## α-quartz GeO2 (No. 152), Zn_i defect
DD-RSH-CAM results
remark: a lower state may be missing; the host's gap may be too wide; this method missed its lab check
transition level above valence band (+2/0): 6.04 eV
transition level below conduction band (+2/0): 2.63 eV

## Br-covered TiN(100) at a coverage of 5.6 Br atoms/nm², starting from the clean surface, lateral cell area of 0.71 nm²
r2SCAN+rVV10 results
number of broken back bonds in the cell: 0.0

## an adatom of Hf on free-standing monolayer 2H-MoS2
rev-vdW-DF2 results
remark: the same atoms are lower as another defect; such values missed their lab check
transition level above valence band (+2/+1): -0.13 eV
transition level below conduction band (+2/+1): 1.86 eV
transition level relative to the vacuum level (+2/+1): -6.29 eV
transition level above valence band (+1/0): 0.72 eV
transition level below conduction band (+1/0): 1.00 eV
transition level relative to the vacuum level (+1/0): -5.44 eV

## BaPd2P2 (P4/mmm), r2SCAN structure
HSE06 + Boltzmann transport with a constant mean free path results
remark: the same calculation in r2SCAN missed its lab check; so anisotropic that a polycrystal's value can lie far from the mean
apparent carrier density from the size of the mean Hall coefficient at 295 K: 3.98 ×10²² cm⁻³
Hall mobility at 295 K per nm of mean free path: 0.708 cm²/(V s)

## SiI3N(CH3)2 on Si-terminated tetragonal MoSi2(112)
detailed balance with unit sticking on optB88-vdW//rev-vdW-DF2 results
remark: the same calculation in rev-vdW-DF2 missed its lab check on binding energies
log10 of the desorption rate constant in s⁻¹ (200 °C): 6.4
log10 of the desorption rate constant in s⁻¹ (300 °C): 8.6
log10 of the desorption rate constant in s⁻¹ (400 °C): 10.1

## bare (110) face of tungsten, reaction Hf(NMe2)4 → C8H23HfN4* + H* (by C-H scission; Hf(NMe2)4 = tetrakis(dimethylamido)hafnium) at a full inhibitor layer of trimethoxy(phenyl)silane (bound by SiPh(OMe)3 → SiC9H13O3* + ½ H2; 1.3 per nm²), 10 Pa gas pressure, 1.48 nm² cell
transition-state theory on r2SCAN+rVV10 results
remark: not checked against measurements; with estimated vibrations
Arrhenius activation energy of the reaction from the adsorbed state (250 °C): 0.60 eV
log10 of the prefactor of the reaction from the adsorbed state in s⁻¹ (250 °C): 8.5
log10 of the rate constant of the reaction from the adsorbed state in s⁻¹ (250 °C): 2.7
log10 of the reaction probability per collision (250 °C): -6.9

## intermediate in the gas-phase ligand metathesis RhCl(CO)2 + SiH2Cl2 → RhH(CO)2 + SiHCl3, S = 0, its only reacting bonds being the original Rh–Cl and the newly formed Rh–H
r2SCAN-D4//ωB97X-D3(BJ) results
remark: not checked against measurements
enthalpy at 298 K relative to the separated reactants: -90.2 kJ/mol

## single gas-phase pair of neutral Ar and K atoms, b = 0 trajectory on the lowest electronic state found, as a function of relative translational energy
scalar-relativistic ωB97M-V results
remark: not checked against measurements
distance of closest approach (at 1 eV): 2.391 Å
distance of closest approach (at 3 eV): 2.078 Å
distance of closest approach (at 10 eV): 1.725 Å
distance of closest approach (at 30 eV): 1.376 Å
distance of closest approach (at 100 eV): 0.990 Å
distance of closest approach (at 300 eV): 0.725 Å

## gas-phase reaction WF → W + F
ωB97M-V//PBE0-D3(BJ) results
remark: a ground state's spin is unsure
bond dissociation enthalpy at 298 K: 523.8 kJ/mol
Gibbs energy of reaction at 298 K and 1 bar: 496 kJ/mol
Gibbs energy of reaction at 500 K and 1 bar: 476 kJ/mol
Gibbs energy of reaction at 700 K and 1 bar: 456 kJ/mol

## Heusler MgNi2In, DFT-r2SCAN optimised crystal structure
HSE06 + Boltzmann transport with a constant mean free path results
remark: the same calculation in r2SCAN missed its lab check; the mean Hall coefficient's sign depends on the scattering that is assumed
ordinary weak-field Hall coefficient at 295 K (negative if electron-like): 0.078 ×10⁻¹⁰ m³/C

## CsCl-type NiAl with its (110) face coated by a thin layer of melt-quenched SiC, areal atomic density of layer 43 nm⁻², 2 samples averaged, 93 Å² periodic surface cell
LAK + Boltzmann transport results
remark: the same calculation in r2SCAN missed its lab check on pure metals; a learned potential made the layer
diffuseness 1 - p of electron scattering (share of drift momentum lost, 0 if specular): 0.959
added resistivity times thickness per surface of a thick film (averaged over current directions): 13.34 μΩ cm nm
added resistivity times thickness per surface of a thick film (current along [001]): 8.73 μΩ cm nm
added resistivity times thickness per surface of a thick film (current along [1-10]): 17.97 μΩ cm nm

## bare (111) face of rhodium, reaction HfCl4 → HfCl3* + Cl*, lateral cell area: 0.99 nm²
r2SCAN+rVV10 results
remark: r2SCAN+rVV10's magnetism here may be an artefact
Bader charge of the reacting Hf atom at the transition state: 2.15 e
Bader charge of the reacting Cl atom at the transition state: -0.49 e

## Y,F-codoped polar orthorhombic Hf0.5Zr0.5O2 (Pca2₁) with Y on 6.25% of cation sites and F on 3.12% of anion sites, 0 GPa, one Hf15Zr15Y2O62F2 quasirandom supercell, spatially uniform +P to −P switching, tetragonal pathway
r²SCAN results
remark: not checked against measurements
switching barrier: 59.3 meV per formula unit
energy of the reversed state relative to the start, with the dopants left in place: 12.2 meV per formula unit
spontaneous polarization (half the charge switched along c): 48.3 μC/cm²

## the reaction Mo(NH2)F4* → Mo(NH)F4* + H* on Mo/N-terminated β-Mo2N(001)
r2SCAN+rVV10//rev-vdW-DF2 results
remark: this method puts whole depositions too far uphill; may include the slab's own magnetism
reaction energy (each species adsorbed separately): 0.27 eV

## one In atom on free-standing monolayer 1T-HfSe2 with two Se vacancies, one in each face and as close as they can be, where it lands
r2SCAN+rVV10 results
Bader charge of In: 0.22 e
Hirshfeld moment of In: 0.27 μB
net spin moment: 1 μB
shortest In-Hf distance: 3.35 Å

## amorphous gallium-zinc oxide (5:1 Ga:Zn), Ga atom (bonded to 4 O; 3.60 Å from the defect) at interstitial H (charge -1; as H on metal; nearest metals Ga at 1.6 Å, Ga at 2.5 Å, Ga at 2.8 Å, Ga at 3.0 Å and Ga at 3.3 Å)
LAK on r2SCAN geometries results
remark: such values missed their lab check; a learned potential made the glass; usually not the lowest form at this charge
quadrupole coupling C_Q of ⁷¹Ga: -16.9 MHz